Simulation summary

| compound | system | functional | remark | result |
|---|---|---|---|---|
| Li/AlGaN2(000-1) interface | - | r²SCAN with HSE06 band edges | this method failed its lab check | n-type Schottky barrier 1.55 eV; p-type Schottky barrier 2.64 eV |
| 1L-MoS2/1L-BiOI | - | r²SCAN+rVV10 | - | areal binding energy 14.10 meV Å⁻²; interlayer distance 3.587 angstrom; interface dipole energy 0.078 eV |
| substitutional Sb impurity (As or P site) at the In0.5Ga0.5As/InP(001) interface | incorporated dose: 1.43x10^14 at/cm2 | r2SCAN | - | energy to transfer the dopant from the InP interior to the interface -0.06 eV; energy to transfer the dopant from the In0.5Ga0.5As interior to the interface 0.04 eV; site-energy difference ΔE (In0.5Ga0.5As interior − InP interior) -0.10 eV; shift of the VBO and CBO (In0.5Ga0.5As − InP) 0.01 eV |
| Fm-3m Co(100) on Fm-3m BaO(100) | - | r²SCAN+rVV10 | this method failed a lab check: work of separation | interfacial work of separation 0.74 J/m^2 |
| LaAlxSc1−xO3 (x = 0.75)–PbTiO3 heterointerface on a (001) PbTiO3 substrate | - | a dielectric-dependent hybrid + spin-orbit coupling | this method failed a lab check: barrier for electrons | conduction band step from LaAl0.75Sc0.25O3 to PbTiO3 -2.498 eV |
| AlxGa1−xAs (x = 0.5625)–AlAs heterointerface on a (001) Al0.8125Ga0.1875As substrate | - | HSE06 + spin-orbit coupling | - | conduction band step from Al0.5625Ga0.4375As to AlAs -0.222 eV; valence band step from AlAs to Al0.5625Ga0.4375As 0.261 eV; calculated Eg(Al0.5625Ga0.4375As) 1.950 eV; calculated Eg(AlAs) 1.989 eV |
| Ca5Ge3/Ge(001) interface | - | r²SCAN with HSE06 band edges | - | n-type Schottky barrier 0.38 eV; p-type Schottky barrier 0.28 eV |
| Imm2 Cu2GeTe3(010) on Pmmn TaNi3(010) | - | r²SCAN+rVV10 | - | interfacial work of separation 2.56 J/m^2; shortest film–substrate distance 2.43 angstrom; contact potential -0.21 eV |
| P21212 Pd7Se4(110) on R-3m KNdTe2(10-14) | - | r²SCAN+rVV10 | - | shortest film–substrate distance 2.70 angstrom; interface dipole potential 1.24 eV |
| P63/mmc V2AlC(0001)/P6/mmm NbB2(10-11) interface | - | r²SCAN+rVV10 | - | interfacial work of separation 4.59 J/m^2; shortest film–substrate distance 2.16 angstrom; contact potential 0.43 eV |
| Fm-3m HoS(100)/P63/mmc WSe2(0001) interface | - | r²SCAN+rVV10 | this method failed a lab check: work of separation | interfacial work of separation 0.59 J/m^2 |
| CoSi2/Si(110) interface, with H segregated at the interface | - | r²SCAN with HSE06 band edges | this method failed its lab check | n-type Schottky barrier 0.59 eV; p-type Schottky barrier 0.53 eV |